compound & space group & system & theory & remark & result \\
\hline
zinc-blende gallium monophosphide & - & complex of an oxygen substitutional on phosphorus and a cadmium substitutional on gallium (O_P–Cd_Ga), charge -1, spin 1/2, about C3v symmetry, nucleus: Ga with 4 P at 2.36 to 2.37 Å, 3.99 Å from the atom with the most spin, mean of 3 alike & PBEsol on HSE06 geometries & this charge is never the stable one; probably depends on the cell's size & Voronoi spin population of the atom 0.007 electrons \\
[Hf(C7H5O2)(OH)3(H2O)2] (solvent: water) & - & distorted pentagonal bipyramidal, singlet, ligand bound by 2 carboxyl O; ligand, in any protonation state: benzoate & B3LYP-D4/C-PCM with no outer waters & - & max. harmonic vib. freq. 3834 cm⁻¹ \\
amorphous In-Ga-Zn-O (In:Ga:Zn = 3:2:1) & - & O atom (bonded to 1 In, 1 Ga and 1 Zn; 2.78 Å from the defect) at an O vacancy (charge +2; the missing O was bonded to 1 Ga and 3 Zn; nearest metals Zn at 2.4 Å, Zn at 2.5 Å, Zn at 2.6 Å, Ga at 2.7 Å and In at 3.1 Å) & LAK on r²SCAN geometries & such values missed their lab check; a learned potential made the glass & oxygen-17 quadrupolar coupling C_Q 2.88 MHz \\
Ir at the [001] Σ13 (510) symmetric tilt grain boundary in bcc Mo & - & substituted for Mo where the boundary is most open, one solute atom per 0.76 nm² of grain boundary & r2SCAN meta-GGA & this method missed its lab check & impurity segregation energy with respect to the substitutional position in bulk Mo (negative = attractive) -0.58 eV \\
HfSiO4 & I41/amd & La on Hf's site next to P on Si's site, charge +1, spin 1/2, about C2v symmetry & DD-PBE0 on HSE06 geometries & - & N↑ − N↓ summed over all Hf atoms -0.03 electrons; N↑ − N↓ summed over all La atoms 0.03 electrons; N↑ − N↓ summed over all O atoms 1.02 electrons; N↑ − N↓ summed over all P atoms 0.00 electrons; N↑ − N↓ summed over all Si atoms -0.02 electrons \\
surface-hydroxylated m-HfO2(-111) (2.3 OH_t and 2.3 OH_br per nm²) & - & Cl atom (bonded to Si, and to Hf of the surface; Cl-Si 2.14 Å, Cl-surface Hf 2.96 Å) of intact adsorbed SiMeCl3, adsorbed at an areal density of 0.76/nm² & HSE06 ΔSCF on r²SCAN+rVV10 geometries & not checked against measurements; at best metastable, as a reacted form is lower & core-level Cl 2p3/2 binding-energy shift (relative to Cl bonded to Si in gaseous SiMeCl3) -1.33 eV \\
amorphous Ga-Zn oxide (Ga:Zn = 5:1) & - & O atom (bonded to 3 Ga; 2.12 Å from the defect) at an O vacancy (charge +2; the missing O was bonded to 2 Ga and 2 Zn; nearest metals Ga at 2.2 Å, Ga at 2.4 Å, Zn at 2.5 Å, Zn at 2.8 Å and Ga at 3.4 Å) & LAK on r²SCAN geometries & such values missed their lab check; a learned potential made the glass & oxygen-17 quadrupolar coupling C_Q 5.64 MHz \\
surface step Si3H8* + F* → SiH3SiH2SiH2* + HF* on Si-terminated tetragonal WSi2(112) with 14.5 F per nm² already adsorbed & - & supercell area of 1.24 nm² & RPBE//rev-vdW-DF2 & the layer has a lower arrangement that the search missed; the surface itself rearranges; the layer rearranges into a lower form than its reference; may include a further rebuilding of the surface & ΔΔE_TS (covered − clean, each vs. gas phase) 1.99 eV \\
SiClI3 on (110)-oriented tetragonal MoSi2 with a mixed Mo/Si terminating layer & - & - & RPBE//rev-vdW-DF2 & the same calculation in rev-vdW-DF2 missed its lab check on binding energies & Gibbs adsorption energy within the harmonic approximation at 200 °C and 10 Pa -0.07 eV; Gibbs adsorption energy within the harmonic approximation at 300 °C and 10 Pa 0.20 eV; Gibbs adsorption energy within the harmonic approximation at 400 °C and 10 Pa 0.47 eV \\
TaSi2 (tantalum disilicide) & P6_222, no. 180 & vacancy-mediated migration of cadmium, Si-site substitutional–vacancy pair, vacancy also on the Si site & RPBE on r²SCAN geometries & not checked against measurements; activation energies built on it missed their lab check & migration energy in the (001) plane 0.95 eV; upper-bound activation energy for migration in three dimensions 0.96 eV; highest transition-state energy among the impurity hops, referenced to the ground-state impurity–vacancy complex 0.82 eV \\
amorphous ternary oxide containing indium and zinc in a mole ratio of 5 to 1 & - & In atom (with a share of the trapped electrons; neighbours O at 2.14, 2.18, 2.23, 2.32 and 2.45 Å; nearest metal In at 3.03 Å; 2.69 Å from the defect) at interstitial H (charge -1; as a hydroxyl; nearest metals In at 2.6 Å, In at 2.7 Å, In at 2.7 Å, In at 3.0 Å and In at 3.1 Å) & r2SCAN meta-GGA & such values missed their lab check, which had only other elements; a learned potential made the glass; it may ionize in a larger cell; metals trap two of the electrons, and in HSE06 such forms are almost never as stable as charge +1; includes a lasting rearrangement of the glass & ¹¹⁵In NQCC (C_Q) -182 MHz; asymmetry parameter of the nuclear quadrupole interaction 0.70 \\
HfZrO4 (hafnium zirconate) & Pc, no. 7 & complex of an yttrium substitutional on zirconium and a titanium substitutional on hafnium (Y_Zr–Ti_Hf), polar orthorhombic phase, Hf and Zr in alternate (001) planes, charge 0, spin 1/2, about C1 symmetry, nucleus: O with 2 Hf at 2.07 to 2.12 Å, 1 Zr at 2.21 Å and 1 Y at 3.02 Å, 2.78 Å from the atom with the most spin & HSE06 hybrid DFT & a lower, rearranged state exists & Fermi contact hyperfine coupling a_iso of ¹⁷O -4.73 MHz; uniaxial hyperfine constant b of the oxygen-17 nucleus (A∥ = a + 2b) -4.52 MHz; ¹⁷O quadrupolar coupling constant C_Q 0.96 MHz; nuclear quadrupole coupling asymmetry η 0.60; Voronoi spin population of the atom 0.025 electrons; site-projected net spin of s character (PAW sphere) 0.001 electrons \\
CH3C/θ-CuAl2(101) (Al/Cu-terminated) & - & supercell area of 1.41 nm² & optB88-vdW//rev-vdW-DF2 & not checked against measurements; the surface itself rearranges; at best metastable in rev-vdW-DF2 & mean formation energy per adsorbate at 7.1 per nm², against CH4(g) and H2(g) 2.25 eV \\
C2/m β-Ga2O3 with 4.17% Re-for-Ga substitution (1.6×10²¹ dopants per cm³) & - & neutral dopant in a periodic supercell, site coordinated by 6 O, undoped r2SCAN lattice parameters, C_s site symmetry, without SOC & r2SCAN meta-GGA & not checked against measurements & calculated host bandgap before doping 2.964 eV \\
amorphous In-Ga-Zn-O (In:Ga:Zn = 5:1:6) & - & Zn atom (bonded to 4 O at 1.98 to 2.05 Å), defect-free, melt-quenched sample 7 & HSE06 on r²SCAN geometries & such values missed their lab check; a learned potential made the glass; the sign means little, as η is near 1 & ⁶⁷Zn C_Q 14.0 MHz \\
quartz (silicon(IV) oxide) & P3_221, no. 154 & yttrium substitutional on silicon (Y_Si) & r2SCAN meta-GGA & this charge state isn't settled & μ_Y in the PAW sphere at defect charge state q = +2 -0.01 Bohr magnetons \\